DFT results

r2SCAN molecular dynamics predicts that one impact of a neutral 50 eV Ne atom on pristine Si(100) in the p(2×2) asymmetric-dimer structure (0 K slab, normal-incidence trajectory whose line lies 1.79 Å from one Si at the top and 0.84 Å from another Si 1.4 Å under the top) (remark: one trajectory, not a mean) has a kinetic energy of the remaining atoms at the end of the simulation (545 fs) of 8.77 eV, a potential energy change at the end of the simulation (545 fs) of 20.46 eV and a heat carried away to the surrounding material via damping during the entire 545 fs simulation of 20.37 eV. r2SCAN molecular dynamics gives one impact of a neutral 5 eV O atom on rearranged form of amorphous SiO2 with F (incident along the normal, aimed at a point 0.1 Å from the highest Si atom, on a line that passes 0.89 Å from F 0.8 Å above the top and 0.10 Å from Si 0.4 Å below the top, slab at 0 K) (remark: the total energy wasn't well conserved; one trajectory, not a mean; a learned potential made the glass) a kinetic energy of the remaining atoms at the end of the simulation (233 fs) of 2.39 eV, a potential energy change at the end of the simulation (233 fs) of 2.02 eV and a heat carried away to the surrounding material via damping during the entire 233 fs simulation of 0.53 eV. r2SCAN molecular dynamics predicts that one impact of a neutral 50 eV Ar atom on (2×1)-reconstructed Si<sub>0.5</sub>Ge<sub>0.5</sub>(100) surface with every dimer atom capped by a single Cl (incident at 75° from the normal, on a line that passes 1.85 Å from Cl 1.9 Å above the top and 1.08 Å from Cl 2.0 Å above the top, slab at 0 K) (remark: the error in the total energy is over a tenth of the energy lost; one trajectory, not a mean) has a kinetic energy of the remaining atoms at the end of the simulation (596 fs) of 2.40 eV, a potential energy change at the end of the simulation (596 fs) of 2.19 eV and a heat carried away to the surrounding material via damping during the entire 596 fs simulation of 3.08 eV.